DFT results

When monoclinic CdZnHg2SeTe3 [Cm] is calculated with DFT-HSE06 (remark: doubtful: it includes the strain energy of another functional's geometry), the energy of mixing from CdHg3SeTe3 and CdZn3SeTe3 in the R3m structure is 2.667 meV/atom.